Calculations on the gas-phase reaction Te(CF3)Cl → TeCl + CF3 with a collision-limit estimate on ωB97M(2)//PBE0-D3(BJ) (remark: not checked against measurements; spin-orbit coupling is treated only roughly) yield a log10 k_∞ (s⁻¹), upper bound, 200 °C of -4.6, a log10 k_∞ (s⁻¹), upper bound, 300 °C of -0.6 and a log10 k_∞ (s⁻¹), upper bound, 400 °C of 2.1.

With a collision-limit estimate on ωB97M-V//PBE0-D3(BJ), we obtain for the gas-phase reaction AlEtCl2 → AlEtCl + Cl (remark: not checked against measurements) a log10 k_∞ (s⁻¹), upper bound, 200 °C of -38.1, a log10 k_∞ (s⁻¹), upper bound, 300 °C of -28.4 and a log10 k_∞ (s⁻¹), upper bound, 400 °C of -21.7.

Calculations on the gas-phase reaction InMe(OH)2 → In(OH)2 + Me with a collision-limit estimate on ωB97M-V//PBE0-D3(BJ) (remark: not checked against measurements) yield a log10 k_∞ (s⁻¹), upper bound, 200 °C of -11.6, a log10 k_∞ (s⁻¹), upper bound, 300 °C of -6.5 and a log10 k_∞ (s⁻¹), upper bound, 400 °C of -2.9.

Calculations on the gas-phase reaction Nb(iBu)Cl4 → NbCl4 + iBu with a collision-limit estimate on ωB97M(2)//PBE0-D3(BJ) (remark: not checked against measurements) yield a log10 k_∞ (s⁻¹), upper bound, 200 °C of 2.1, a log10 k_∞ (s⁻¹), upper bound, 300 °C of 5.3 and a log10 k_∞ (s⁻¹), upper bound, 400 °C of 7.5.

With a collision-limit estimate on ωB97M(2)//PBE0-D3(BJ), we obtain for the gas-phase reaction Sb(NEtMe)3 → Sb(NEtMe)2 + NEtMe (remark: not checked against measurements) a log10 k_∞ (s⁻¹), upper bound, 200 °C of -5.2, a log10 k_∞ (s⁻¹), upper bound, 300 °C of -0.6 and a log10 k_∞ (s⁻¹), upper bound, 400 °C of 2.6.

With a collision-limit estimate on r2SCAN-D4//PBE0-D3(BJ), we obtain for the gas-phase reaction [GaMe2(SMe)]2 → 2 GaMe2(SMe) (remark: not checked against measurements) a log10 k_∞ (s⁻¹), upper bound, 200 °C of 4.6, a log10 k_∞ (s⁻¹), upper bound, 300 °C of 7.2 and a log10 k_∞ (s⁻¹), upper bound, 400 °C of 9.0.

With a collision-limit estimate on r2SCAN-D4//PBE0-D3(BJ), we obtain for the gas-phase reaction SnMe2(NMe2)2 → SnMe2(NMe2) + NMe2 (remark: not checked against measurements) a log10 k_∞ (s⁻¹), upper bound, 200 °C of -3.8, a log10 k_∞ (s⁻¹), upper bound, 300 °C of 0.3 and a log10 k_∞ (s⁻¹), upper bound, 400 °C of 3.2.

Calculations on the gas-phase reaction CuCp(C2Me2) → CuCp + butyne (C2Me2: 2-butyne, butyne: 2-butyne) with a collision-limit estimate on PBE0-D3(BJ) (remark: not checked against measurements) yield a log10 k_∞ (s⁻¹), upper bound, 200 °C of -1.9, a log10 k_∞ (s⁻¹), upper bound, 300 °C of 1.4 and a log10 k_∞ (s⁻¹), upper bound, 400 °C of 3.7.

With a collision-limit estimate on r2SCAN-D4//PBE0-D3(BJ), we obtain for the gas-phase reaction SiH2(OMe2) → SiH2 + Me2O (remark: not checked against measurements) a log10 k_∞ (s⁻¹), upper bound, 200 °C of 7.1, a log10 k_∞ (s⁻¹), upper bound, 300 °C of 8.8 and a log10 k_∞ (s⁻¹), upper bound, 400 °C of 10.0.

Calculations on the gas-phase reaction Ni(dmp)2 → Ni(dmp) + dmp (dmp: 3-dimethylaminopropyl) with a collision-limit estimate on PBE0-D3(BJ) (remark: not checked against measurements) yield a log10 k_∞ (s⁻¹), upper bound, 200 °C of -8.1, a log10 k_∞ (s⁻¹), upper bound, 300 °C of -2.7 and a log10 k_∞ (s⁻¹), upper bound, 400 °C of 1.1.

Calculations on the gas-phase reaction InH2(OEt) → InH(OEt) + H with a collision-limit estimate on r2SCAN-D4//PBE0-D3(BJ) (remark: not checked against measurements) yield a log10 k_∞ (s⁻¹), upper bound, 200 °C of -14.0, a log10 k_∞ (s⁻¹), upper bound, 300 °C of -8.7 and a log10 k_∞ (s⁻¹), upper bound, 400 °C of -4.9.

Calculations on the gas-phase reaction VI → V + I with a collision-limit estimate on PBE0-D3(BJ) (remark: not checked against measurements; a ground state's spin is unsure) yield a log10 k_∞ (s⁻¹), upper bound, 200 °C of -21.9, a log10 k_∞ (s⁻¹), upper bound, 300 °C of -15.6 and a log10 k_∞ (s⁻¹), upper bound, 400 °C of -11.1.

Calculations on the gas-phase reaction [Sn(OMe)2]2 → 2 Sn(OMe)2 with a collision-limit estimate on ωB97M(2)//PBE0-D3(BJ) (remark: not checked against measurements) yield a log10 k_∞ (s⁻¹), upper bound, 200 °C of 1.0, a log10 k_∞ (s⁻¹), upper bound, 300 °C of 4.2 and a log10 k_∞ (s⁻¹), upper bound, 400 °C of 6.5.

Calculations on the gas-phase reaction Ti(OMe)3(OiPr) → Ti(OMe)3 + OiPr with a collision-limit estimate on ωB97M(2)//PBE0-D3(BJ) (remark: not checked against measurements) yield a log10 k_∞ (s⁻¹), upper bound, 200 °C of -23.4, a log10 k_∞ (s⁻¹), upper bound, 300 °C of -15.6 and a log10 k_∞ (s⁻¹), upper bound, 400 °C of -10.1.

Calculations on the gas-phase reaction AlMe2(NMe2) → AlMe(NMe2) + Me with a collision-limit estimate on r2SCAN-D4//PBE0-D3(BJ) (remark: not checked against measurements) yield a log10 k_∞ (s⁻¹), upper bound, 200 °C of -17.3, a log10 k_∞ (s⁻¹), upper bound, 300 °C of -11.1 and a log10 k_∞ (s⁻¹), upper bound, 400 °C of -6.7.

Calculations on the gas-phase reaction SiH(NMe2)3 → SiH(NMe2)2 + NMe2 with a collision-limit estimate on ωB97M(2)//PBE0-D3(BJ) (remark: not checked against measurements) yield a log10 k_∞ (s⁻¹), upper bound, 200 °C of -24.7, a log10 k_∞ (s⁻¹), upper bound, 300 °C of -16.8 and a log10 k_∞ (s⁻¹), upper bound, 400 °C of -11.2.

Calculations on the gas-phase reaction GeH3Cl → GeH2Cl + H with a collision-limit estimate on ωB97M-V//PBE0-D3(BJ) (remark: not checked against measurements) yield a log10 k_∞ (s⁻¹), upper bound, 200 °C of -20.7, a log10 k_∞ (s⁻¹), upper bound, 300 °C of -14.0 and a log10 k_∞ (s⁻¹), upper bound, 400 °C of -9.4.

With a collision-limit estimate on PBE0-D3(BJ), we obtain for the gas-phase reaction GaF3(AsH3) → GaF3 + AsH3 (remark: not checked against measurements) a log10 k_∞ (s⁻¹), upper bound, 200 °C of 8.8, a log10 k_∞ (s⁻¹), upper bound, 300 °C of 10.2 and a log10 k_∞ (s⁻¹), upper bound, 400 °C of 11.1.

Calculations on the gas-phase reaction Co(SiCl3)(CO)4 → Co(CO)4 + SiCl3 with a collision-limit estimate on ωB97M(2)//PBE0-D3(BJ) (remark: not checked against measurements; far from the other functionals) yield a log10 k_∞ (s⁻¹), upper bound, 200 °C of -17.3, a log10 k_∞ (s⁻¹), upper bound, 300 °C of -10.7 and a log10 k_∞ (s⁻¹), upper bound, 400 °C of -6.0.

Calculations on the gas-phase reaction [In(OSiMe3)3]2 → 2 In(OSiMe3)3 with a collision-limit estimate on ωB97M(2)//PBE0-D3(BJ) (remark: not checked against measurements) yield a log10 k_∞ (s⁻¹), upper bound, 200 °C of -6.1, a log10 k_∞ (s⁻¹), upper bound, 300 °C of -1.1 and a log10 k_∞ (s⁻¹), upper bound, 400 °C of 2.4.

Calculations on the gas-phase reaction Zr(NMe2)(OMe)3 → Zr(OMe)3 + NMe2 with a collision-limit estimate on CCSD(T)//PBE0-D3(BJ) (remark: not checked against measurements) yield a log10 k_∞ (s⁻¹), upper bound, 200 °C of -19.6, a log10 k_∞ (s⁻¹), upper bound, 300 °C of -12.8 and a log10 k_∞ (s⁻¹), upper bound, 400 °C of -7.9.

With a collision-limit estimate on PBE0-D3(BJ), we obtain for the gas-phase reaction TaEt → Ta + Et (remark: not checked against measurements; spin-orbit coupling is treated only roughly) a log10 k_∞ (s⁻¹), upper bound, 200 °C of -5.8, a log10 k_∞ (s⁻¹), upper bound, 300 °C of -2.1 and a log10 k_∞ (s⁻¹), upper bound, 400 °C of 0.6.

With a collision-limit estimate on r2SCAN-D4//PBE0-D3(BJ), we obtain for the gas-phase reaction [Pb(OiPr)2]2 → 2 Pb(OiPr)2 (remark: not checked against measurements) a log10 k_∞ (s⁻¹), upper bound, 200 °C of 2.1, a log10 k_∞ (s⁻¹), upper bound, 300 °C of 5.5 and a log10 k_∞ (s⁻¹), upper bound, 400 °C of 7.8.

Calculations on the gas-phase reaction Ti(MeCp)(OH)3 → Ti(MeCp)(OH)2 + OH with a collision-limit estimate on ωB97M(2)//PBE0-D3(BJ) (remark: not checked against measurements) yield a log10 k_∞ (s⁻¹), upper bound, 200 °C of -26.2, a log10 k_∞ (s⁻¹), upper bound, 300 °C of -18.5 and a log10 k_∞ (s⁻¹), upper bound, 400 °C of -13.1.

With a collision-limit estimate on ωB97M-V//PBE0-D3(BJ), we obtain for the gas-phase reaction SbMe2(iBu) → SbMe2 + iBu (remark: not checked against measurements) a log10 k_∞ (s⁻¹), upper bound, 200 °C of -6.5, a log10 k_∞ (s⁻¹), upper bound, 300 °C of -1.8 and a log10 k_∞ (s⁻¹), upper bound, 400 °C of 1.4.

Calculations on the gas-phase reaction WO2(NH2)2 → WO2(NH2) + NH2 with a collision-limit estimate on ωB97M(2)//PBE0-D3(BJ) (remark: not checked against measurements) yield a log10 k_∞ (s⁻¹), upper bound, 200 °C of -27.3, a log10 k_∞ (s⁻¹), upper bound, 300 °C of -19.4 and a log10 k_∞ (s⁻¹), upper bound, 400 °C of -13.8.

With a collision-limit estimate on CCSD(T)//PBE0-D3(BJ), we obtain for the gas-phase reaction SnMe(OMe)3 → SnMe(OMe)2 + OMe (remark: not checked against measurements) a log10 k_∞ (s⁻¹), upper bound, 200 °C of -17.1, a log10 k_∞ (s⁻¹), upper bound, 300 °C of -10.6 and a log10 k_∞ (s⁻¹), upper bound, 400 °C of -6.1.

With a collision-limit estimate on r2SCAN-D4//PBE0-D3(BJ), we obtain for the gas-phase reaction SeCl(OSiMe3) → SeCl + OSiMe3 (remark: not checked against measurements) a log10 k_∞ (s⁻¹), upper bound, 200 °C of -10.7, a log10 k_∞ (s⁻¹), upper bound, 300 °C of -5.6 and a log10 k_∞ (s⁻¹), upper bound, 400 °C of -2.0.

Calculations on the gas-phase reaction Mo(NH2)6 → Mo(NH2)5 + NH2 with a collision-limit estimate on PBE0-D3(BJ) (remark: not checked against measurements) yield a log10 k_∞ (s⁻¹), upper bound, 200 °C of 4.5, a log10 k_∞ (s⁻¹), upper bound, 300 °C of 7.3 and a log10 k_∞ (s⁻¹), upper bound, 400 °C of 9.2.

Calculations on the gas-phase reaction SnMe3(SiH3) → SnMe3 + SiH3 with a collision-limit estimate on CCSD(T)//PBE0-D3(BJ) (remark: not checked against measurements) yield a log10 k_∞ (s⁻¹), upper bound, 200 °C of -12.7, a log10 k_∞ (s⁻¹), upper bound, 300 °C of -7.3 and a log10 k_∞ (s⁻¹), upper bound, 400 °C of -3.5.

Calculations on the gas-phase reaction HfCl(OMe)3 → HfCl(OMe)2 + OMe with a collision-limit estimate on r2SCAN-D4//PBE0-D3(BJ) (remark: not checked against measurements) yield a log10 k_∞ (s⁻¹), upper bound, 200 °C of -32.6, a log10 k_∞ (s⁻¹), upper bound, 300 °C of -23.5 and a log10 k_∞ (s⁻¹), upper bound, 400 °C of -17.1.

With a collision-limit estimate on CCSD(T)//PBE0-D3(BJ), we obtain for the gas-phase reaction TiCl3Br → TiCl3 + Br (remark: not checked against measurements) a log10 k_∞ (s⁻¹), upper bound, 200 °C of -17.7, a log10 k_∞ (s⁻¹), upper bound, 300 °C of -11.7 and a log10 k_∞ (s⁻¹), upper bound, 400 °C of -7.5.